Computed values

amorphous InGaZnO4 of low density (5.24 g/cm³), O atom (neighbours Ga at 1.87 Å (which has 4 O), In at 2.02 Å (4 O), Zn at 2.17 Å (4 O); 1.84 Å from the defect) at an O vacancy (charge +2; the missing O was bonded to 1 In, 2 Ga and 1 Zn; nearest metals Ga at 1.9 Å, Ga at 2.0 Å, Zn at 2.1 Å, In at 2.5 Å and Zn at 3.7 Å) by LAK on r2SCAN geometries (remark: such values missed their lab check; a learned potential made the glass; includes a lasting rearrangement of the glass; the sign means little, as η is near 1) -> ¹⁷O QCC (C_Q) 5.34 MHz, EFG asymmetry parameter η 0.92